First-principles data

hexagonal ZrN (zirconium nitride) (P63/mmc), atoms initially in the NiAs-type arrangement / r2SCAN / DOS within ~0.4 eV of E_F: 0.327 states/eV per atom
monoclinic C7GeSi8 (Pm), uniaxial strain ε = -2.4% along [001] / PBE / atomic volume: 11.4 Å3/atom
TiGe2O6 (C2), -3% biaxial strain in the (010) plane / r2SCAN / elastic strain energy: 6.569 meV atom⁻¹ / average in-plane stress (σ_xx + σ_yy)/2 (tensile > 0): -2.110 GPa
orthorhombic platinum silicide, uniaxial strain ε = +1% along [010] / WC / DOS within ~0.2 eV of E_F: 0.226 states/eV per atom
hexagonal Cu4In6K (P-6m2) / LDA (remark: doubtful: it includes the strain energy of another functional's geometry) / E_form: -0.02 eV atom⁻¹
monoclinic HfN6Nb5 (C2/m), uniaxial strain ε = -1.2% along [100] / r2SCAN / length of lattice vector a: 15.92 Å / lattice parameter b: 3.108 Å / cell length c: 5.587 Å / density: 9.261 g/cm^3 / mean distance to the closest neighbouring atom: 2.180 Å / minimum first-shell coordination distance d_min of N: 2.152 Å
rhombohedral AsIn4PSb2 (R3m), -0.5% (0001) biaxial strain / PBE / computed E_gap: 0.00 eV
monoclinic Ga3In5Te8 (C2) / r2SCAN (remark: doubtful) / electron band mass: 0.17 m_e
rhombohedral O6Pb2SnZr (R3m), uniaxial strain ε = -2.25% along [0001] / PBE / atomic volume: 14.5 Å3/atom
tetragonal As2BIn (P-4m2), (001)-plane biaxial strain: +4.5%, cell clamped out of plane / LDA / lowest zone-centre optic mode frequency (negative when imaginary): 84.99 cm^-1
trigonal AlGa2In3Sb6 (P3m1), P3m1 configuration, 25% heteroatomic pairs / HSEsol (remark: doubtful: the step to a band edge, which was taken from another method's bands, may not hold here) / computed E_gap: 0.23 eV
Hf2N2O (Cmc21) / PBEsol / isotropic shear modulus μ (Hill approximation): 21.29 GPa / VRH Young's modulus: 59.02 GPa / ν (Hill average): 0.386 / polycrystalline longitudinal elastic wave velocity v_l: 4.140 km s⁻¹ / isotropic aggregate V_S: 1.782 km s⁻¹